Calculated properties

- Pb3GeO5 (#4), gap: G0W0, wavelength: 193, period: 100, width: 30, height: 150: r2SCAN+rVV10 with the gap of G0W0@r2SCAN, with independent particles real part of the film's complex refractive index at 193 nm 2.40, k (film, λ = 193 nm) 1.37
- Hf2NiAs (P21/m), (100) surface, no spin: r2SCAN+rVV10 surface energy γ 2.1 J m-2